Simulation summary

We ran r²SCAN on hexagonal Nb₃S₄ (space group P6₃/m, No. 176) (r2SCAN structure) and found that its product ρλ of resistivity and mean free path (constant mean free path, along a) is 103 ×10⁻¹⁶ Ω m², its product ρλ of resistivity and mean free path (constant mean free path, along c) is 18.4 ×10⁻¹⁶ Ω m² and its product ρλ of resistivity and mean free path (constant mean free path, from the conductivity's mean over directions) is 40.6 ×10⁻¹⁶ Ω m². When a Co interstitial defect (Coᵢ) in monoclinic hafnium zirconate (space group Pc, No. 7) (an ordered alloy, in the lowest form on its migration path) is calculated with PBEsol (remark: a rival form or path lies close; not checked against measurements), the relaxation volume (charge 0) is 8.3 Å³.